{"formula": "Mn2B3", "sg": "P63/mmc", "xc": "HSE", "c33 [GPa]": 773.5, "c44 [GPa]": 294.7, "polycrystalline Poisson's ratio ν (Hill average)": 0.208, "polycrystalline P-wave velocity [km s⁻¹]": 10.17, "polycrystalline transverse sound velocity [km s⁻¹]": 6.175, "Debye temperature from elastic constants [K]": 1028}
{"formula": "tetragonal ZrOS", "sg": "P4/nmm", "xc": "r²SCAN", "c33 [GPa]": 287.6, "c44 [GPa]": 96.23, "polycrystalline Poisson's ratio ν (Hill average)": 0.278, "polycrystalline P-wave velocity [km s⁻¹]": 7.378, "polycrystalline transverse sound velocity [km s⁻¹]": 4.090, "Debye temperature from elastic constants [K]": 565.8}
{"formula": "NiRhTa4", "sg": "I422", "case": "on the lattice of Ta4RhSn", "xc": "GGA-PBEsol", "c33 [GPa]": 260.6, "c44 [GPa]": 58.69, "polycrystalline Poisson's ratio ν (Hill average)": 0.333, "polycrystalline P-wave velocity [km s⁻¹]": 3.957, "polycrystalline transverse sound velocity [km s⁻¹]": 1.982, "Debye temperature from elastic constants [K]": 253.2}
{"formula": "Au2Ca", "sg": "P6/mmm", "xc": "GGA-PBEsol", "c33 [GPa]": 60.88, "c44 [GPa]": 21.74, "polycrystalline Poisson's ratio ν (Hill average)": 0.376, "polycrystalline P-wave velocity [km s⁻¹]": 2.938, "polycrystalline transverse sound velocity [km s⁻¹]": 1.312, "Debye temperature from elastic constants [K]": 157.9}